First-principles data

Q: What does RPBE ΔSCF on r²SCAN+rVV10 geometries give for a C atom (in C11H13Hf; bonded to H, 2 C and Hf; one of 9 alike) of reacted HfCp2Me2 (split into C11H13Hf (on Mo) and CH3 (on Mo)) on adsorbate-free Mo(110) (coverage 0.89 per nm²) (remark: not checked against measurements; other products may be lower)?
A: The core-level C 1s binding-energy shift (relative to C bonded to H, 2 C and Hf in gaseous HfCp2Me2, after adding the adsorbate-free surface's work function) is -0.81 eV.

Task: estimate the r²SCAN ΔSCF on r²SCAN+rVV10 geometries result for a C atom (in C2H6N; bonded to 3 H and N; one of 2 alike) of the adsorbed product of the step SiMe3(NMe2) → SiMe3* + NMe2* on adsorbate-free W(110) (coverage 0.88 per nm²) (remark: not checked against measurements; the product may have lower forms).
Answer: C 1s BE shift from C attached to 3 H and one N in TMSDMA vapor, after addition of the adsorbate-free substrate's work function -0.93 eV, initial-state C 1s CLS (ref.: C bonded to 3 H and N in gas-phase DMATMS, work function Φ of the adsorbate-free surface added) 1.75 eV and C 1s final-state shift relative to C bonded to 3 H and N in gas-phase DMATMS (vacuum-referenced by adding the adsorbate-free surface's work function) -2.68 eV

Q: What does PBEsol ΔSCF on r²SCAN+rVV10 geometries give for a C atom (bonded to 3 H and N; one of 2 alike) of intact adsorbed HNMe2 on (2×2)-O_fcc/Ir(111) at θ_O = 0.25 (coverage 0.98 per nm²) (remark: not checked against measurements)?
A: The core-level C 1s binding-energy shift (relative to C bonded to 3 H and N in gaseous HNMe2, after adding the adsorbate-free surface's work function) is -0.48 eV.

Task: estimate the HSE06 ΔSCF on r²SCAN+rVV10 geometries result for a C atom (in C6H16NSi; bonded to H, 2 C and N; one of 2 alike) of reacted SiH3(NiPr2) (split into C6H16NSi (on Al and O) and H (on Al)) on bare α-Al2O3(0001) (coverage 0.73 per nm²) (remark: not checked against measurements; other products may be lower).
Answer: core-level C 1s binding-energy shift (relative to C bonded to H, N and 2 C in gaseous SiH3(NiPr2)) -0.04 eV

Task: estimate the HSE06 ΔSCF on r²SCAN+rVV10 geometries result for a C atom (in C5H2F6O2; bonded to 3 F and C; one of 2 alike) of reacted hexafluoroacetylacetone (enol) (turned into C6H5F6O2 (with CH3 from the slab, on Si)) on α-cristobalite SiO<sub>2</sub>(101) surface with 2.4 OSi(CH3)3 and 2.4 OH groups per nm² (coverage 0.61 per nm²) (remark: not checked against measurements; one of several forms of this termination; other products may be lower).
Answer: C 1s core-level shift with respect to the C atom of gaseous hexafluoroacetylacetone that is bonded to 3 F and C and lies 1.32, 1.34, 1.35 and 1.54 Å from its heavy neighbours -1.56 eV

Task: estimate the PBEsol ΔSCF on r²SCAN geometries result for the complex formed by substitutional B and a lattice vacancy (BC–VC) in cubic diamond (carbon) (charge +1, atom: C with 3 C at 1.53 to 1.56 Å and 1 B at 1.54 Å, 1.5 Å from the defect) (remark: such values missed their lab check).
Answer: C 1s core-level binding energy shift from the defect-free crystal -0.38 eV

Task: estimate the PBEsol ΔSCF on HSE06 geometries result for a C atom (bonded to 3 Si at 1.87 to 1.90 Å and 1 Al at 1.99 Å; 3.0 Å from the defect's centre; 0.8 Å into the 4H-SiC from the interface at the C face (000-1) of 4H-SiC) at a C dangling bond (backed by three Si) (charge 0; spin moment 1 μB; 1.1 Å into the 4H-SiC from the interface at the C face (000-1) of 4H-SiC) in a stack of 4H-SiC(0001)/Al<sub>2</sub>O<sub>3</sub> interface structure (remark: atoms' shifts narrowly missed their lab check; one small model of the interface; the mean of any spin-split line).
Answer: ΔE<sub>B</sub>(C 1s) relative to the mean E<sub>B</sub> inside the 4H-SiC without the defect 0.06 eV

Q: What does RPBE ΔSCF on r²SCAN+rVV10 geometries give for a C atom (bonded to 3 H and C; 4.5 Å above the adsorbate-free surface's top heavy atom) of intact adsorbed acetylacetone (enol) on Ru(0001)-p(2×2)-O (θ = 1/4, hcp sites) (coverage 0.99 per nm²) (remark: not checked against measurements; the hole is probably overscreened in this small cell; a charge-transfer final state, so the main line may lie higher)?
A: The core-level C 1s binding-energy shift (relative to C bonded to 3 H and C in gaseous Hacac, 1.49 Å from its heavy neighbour, after adding the adsorbate-free surface's work function) is -0.14 eV.

Task: estimate the RPBE ΔSCF on r²SCAN+rVV10 geometries result for a C atom (bonded to 2 H, N and C; one of 4 alike) of intact adsorbed Zr(NEtMe)4 on bare CoSi2(111), ending in a Si-Co-Si trilayer (coverage 0.91 per nm²) (remark: not checked against measurements).
Answer: core-level C 1s binding-energy shift (relative to C bonded to 2 H, N and C in gaseous Zr(NEtMe)4, after adding the adsorbate-free surface's work function) 0.04 eV

Task: estimate the HSE06 ΔSCF on r²SCAN+rVV10 geometries result for a C atom (in CH3; bonded to 3 H, and to Zn of the surface) of reacted GaMe3 (split into C2H6Ga (on O) and CH3 (on Zn)) on hydroxyl-covered wurtzite-type ZnO(0001) bearing 5.6 bridge-bonded OH groups per square nanometer (coverage 0.92 per nm²) (remark: not checked against measurements; the slab has an unscreened polarization field; other products may be lower).
Answer: C 1s XPS chemical shift vs. gas-phase Ga(CH3)3 (C bonded to 3 H and Ga) -3.11 eV

Task: estimate the PBEsol ΔSCF on r²SCAN+rVV10 geometries result for a C atom (in C2H6Al; bonded to 3 H and Al) of reacted AlMe2Cl (split into C2H6Al (on Ru) and Cl (on Al and Ru)) on clean RuAl(110) (coverage 1.00 per nm²) (remark: not checked against measurements; other products may be lower).
Answer: ΔBE(C 1s) vs. C bonded to 3 H and Al in AlMe2Cl(g) (adsorbate-free surface work function added) -1.77 eV

Q: What does r²SCAN ΔSCF on r²SCAN+rVV10 geometries give for a C atom (bonded to 3 H and C) of intact adsorbed BuNH2 on Cl-terminated Si(100)-(2×1) (one Cl per dimer atom) (coverage 0.85 per nm²) (remark: not checked against measurements)?
A: The core-level C 1s binding-energy shift (relative to C bonded to 3 H and C in gaseous BuNH2) is -0.11 eV, the initial-state part of the C 1s shift (relative to C bonded to 3 H and C in gaseous BuNH2) is 1.01 eV and the final-state (screening) part of the C 1s shift (relative to C bonded to 3 H and C in gaseous BuNH2) is -1.12 eV.